Computed values

Compound; Case; Functional; Remark; Cl-H bond length in the transition state (breaking bond) [angstrom]; ν‡ (magnitude of the imaginary frequency, fixed slab) [1/cm]; net atomic Bader charges summed over the adsorbate in the transition state [e]; ΔZPE‡ (forward) [eV]
reaction HCl* → Cl* + H* on Si-terminated tetragonal MoSi2(112) precovered with 4.8 Cl per nm²; 1.24 nm² cell; rev-vdW-DF2; "the surface itself rearranges; the layer rearranges into a higher form than its reference, and a lower one may exist"; 1.49; 702; -0.20; -0.11